First-principles data

With r2SCAN meta-GGA, we obtain for MoWSTe3 [Pm, monoclinic] a N(E) within ~0.4 eV of E_F of 0.281 states/eV per atom. Calculations on Al5Cu2Ni2Ru [Amm2, orthorhombic] with optB88-vdW yield a N(E) within ~0.4 eV of E_F of 0.302 states/eV per atom.